At the MACE-MPA-0 (machine-learned potential) level, rhombohedral HfNb<sub>3</sub>S<sub>6</sub> (hafnium niobium sulfide) (space group #148) shows an elastic modulus C<sub>44</sub> of 36.15 GPa, an isotropic Poisson ratio (VRH) of 0.247, a longitudinal sound velocity v<sub>l</sub> (polycrystalline) of 4.174 km/s, a polycrystalline transverse sound velocity of 2.419 km/s and a Debye temperature from elastic constants of 287.4 K.